Calculated properties

At the r2SCAN+DMFT on the frontier bands at 600 K with U = 1.3 eV level, MoO4Sb in Pna2_1 (u: 1.3, j: 0.3, bands: r2scan, kelvin: 600) shows an instantaneous m_loc along one axis (DMFT, frontier bands) of 0.98 Bohr magnetons.

According to r2SCAN+DMFT on the frontier bands at 600 K, LiMoO3 in Cc (bands: r2scan, kelvin: 600) has an instantaneous m_loc along one axis (DMFT, frontier bands) of 1 Bohr magnetons.

At the r2SCAN+DMFT on the frontier bands at 600 K level, Na3Nb2Se6 in P-31m (bands: r2scan, kelvin: 600) shows an instantaneous m_loc along one axis (DMFT, frontier bands) of 0.71 Bohr magnetons.

At the r2SCAN+DMFT on the frontier bands at 600 K level, VP2O7 in P21 shows an instantaneous m_loc along one axis (DMFT, frontier bands) of 1 Bohr magnetons.

At the r2SCAN+DMFT on the frontier bands at 600 K level, NdCrO3 in Pnma (remark: 4f moments left out) shows an instantaneous m_loc along one axis (DMFT, frontier bands) of 2.98 Bohr magnetons.

According to r2SCAN+DMFT on the frontier bands at 600 K, AlMoO3 in P2_1/m has an instantaneous m_loc along one axis (DMFT, frontier bands) of 2.95 Bohr magnetons.

At the r2SCAN+DMFT on the frontier bands at 600 K level, Ti2VO6 in P42/mnm (bands: r2scan, kelvin: 600) shows an instantaneous m_loc along one axis (DMFT, frontier bands) of 1 Bohr magnetons.

At the r2SCAN+DMFT on the frontier bands at 600 K level, MgNbO3 in R3c (bands: r2scan, kelvin: 600) shows an instantaneous m_loc along one axis (DMFT, frontier bands) of 1 Bohr magnetons.

According to r2SCAN+DMFT on the frontier bands at 600 K, SrNbSe3 in Pnma (bands: r2scan, kelvin: 600) has an instantaneous m_loc along one axis (DMFT, frontier bands) of 1 Bohr magnetons.

According to r2SCAN+DMFT on the frontier bands at 600 K, Er2O36Ru12Sr3 in P-3m1 (bands: r2scan, kelvin: 600) (remark: 4f moments left out) has an instantaneous m_loc along one axis (DMFT, frontier bands) of 2.93 Bohr magnetons.